Calculated properties

DFT (r2SCAN) predicts that tetragonal RuRh3 (P4/mmm) has a density of 12.45 g/cm³, a mean distance to the nearest neighbour of 2.668 Å, a lattice constant a of 2.680 Å, a lattice constant c of 7.609 Å and a mean distance from the Ru site to its 12 nearest neighbours of 2.669 Å.

hybrid DFT (HSE06) predicts that V5Al (Cmmm) (at 20 GPa) has a density of states within about 0.2 eV of the Fermi level of 0.558 states/eV per atom.

hybrid DFT (HSE06) predicts that orthorhombic Ba2Sr2AsBiO (Imm2) has a computed band gap of 1.3 eV.

rVV10 gives rhombohedral Ge2Sb2S2Te3 (R3m) an elastic constant C33 of 38.42 GPa, an elastic constant C44 of 15.39 GPa and a Poisson's ratio (Hill average) of 0.304.

hybrid DFT (HSE06) predicts that In2B3N5 (I-4m2) (at 2 GPa) has a lowest optical phonon at the zone centre (negative if imaginary) of 43.54 cm⁻¹.

PET-OMat-S (machine-learned potential) gives orthorhombic OsSb4 (C2221) an energy of formation of 0.1 eV/atom.

hybrid DFT (HSE06) predicts that rhombohedral InGa6P7 (R3m) (under biaxial strain of -1% in the (0001) plane) has a strain normal to the (0001) plane of 0.459 %.

vdW-DF2 gives orthorhombic Zr2NbIr2 (Immm) a volume of 21 Å³/atom.